According to r2SCAN+rVV10, a (0 1 1)-oriented surface of La₂Ac₄O₆Te₃ in Fmmm has a γ_surf of 0.97 J/m^2.